crystal & method & remark & vacancy-mediated migration barrier of substitutional Ta on Ru sites along [0001], as an Ta–vacancy pair [eV] & vacancy-mediated migration barrier of substitutional Ta on Ru sites along [5$\bar{7}$20], as an Ta–vacancy pair [eV] \\
\hline
Ta diffusion along the Σ13 (31-40)[0001] symmetric tilt grain boundary in hcp Ru & DFT (PBEsol) & the same calculation in r2SCAN missed its lab check & 1.94 & 2.25 \\